First-principles data

Crystal & Functional & Shortest distance across [Å] & Interface dipole [eV] \\
\hline
film of Nb$_{2}$GaC(0001) [P6$_{3}$/mmc] on Ge(111) [Fd$\bar{3}$m] & r2SCAN+rVV10 & 2.61 & 0.21 \\